Calculated properties

Crystal; Symmetry; System; Theory; Remark; Result
P1 Ru1 S1(001); P21/c; 8.1 Å film; HSE06 hybrid DFT; -; theoretical band gap 0.00 eV
Ga7P2As4Sb; R3m; Pb substituting for Ga (site 3 of 7), 1 in 21; r2SCAN+rVV10; -; substitution energy 2.11 eV
CaIr2O6; P-31m; (11-20) surface, 5.2 Å film; GGA-PBEsol; doubtful; surface energy 1.22 J/m²
Ge1 Rh1 Ti1(11-20); P63/mmc; 8.6 Å film; HSE06 hybrid DFT; doubtful: it includes the strain energy of another functional's geometry; surface energy 1.87 J/m²
Co1 Mo1 Ru2(11-20); P-6m2; 4.0 Å film; WC; -; theoretical band gap 0.00 eV
copper germanium sulfide (Cu2GeS3); Imm2; lead replacing germanium, 1 in 5; r2SCAN+SOC; doubtful: it includes the strain energy of another functional's geometry; substitution energy 0.73 eV
MgAgSn; F-43m; (110) surface, 9.1 Å film; r2SCAN meta-GGA; -; "mean distance to the nearest neighbour 2.771 Å; distance between the film's outermost nuclei 7.141 Å; shortest distance between two atoms 2.729 Å"
Pb1 S6 Ta3; P63/mcm; antimony replacing tantalum (site 1 of 2), 1 in 12; rev-vdW-DF2; doubtful: it includes the strain energy of another functional's geometry; substitution energy 4.50 eV
Cd2Hg2S3Se; Pm; Cl substituting for Se, 1 in 4; GGA-PBEsol; -; substitution energy -0.21 eV
barium monoxide (BaO); P42/mnm; -; HSE06 hybrid DFT; -; volume 27.1 Å³ per atom
Ag1 Al2 Cu1 S2 Te2; P1; -; r2SCAN meta-GGA; -; volume 23.9 Å³ per atom
In1 S1 Sc2; -; (11-20) film, about 9 Å thick (on the ordered crystal's own axes), with Te for the outermost S; HSE06 hybrid DFT; -; work function 3.28 eV
Hf2Ru6B; Fm-3m; C substituting for B, 1 in 4; r2SCAN+D3(BJ)-ATM; -; substitution energy 0.28 eV
Ge5 Sn2; P-1; neutral tin vacancy (next to 2 Ge and 2 Sn), 28-atom cell; r2SCAN+SOC; -; density of states within about 0.4 eV of the Fermi level 0.231 states/eV per atom
As1 Bi2 Se1(10-10); R-3m; 10.6 Å film; r2SCAN meta-GGA; -; "mean distance to the nearest neighbour 2.802 Å; distance between the film's outermost nuclei 10.65 Å; shortest distance between two atoms 2.695 Å"
Mn4 O8 Sn1; C2/m; neutral manganese vacancy (4-fold site), 26-atom cell, from the pure elements; HSE06 hybrid DFT; "not the ground state; doubtful: it includes the strain energy of another functional's geometry"; formation energy 8.21 eV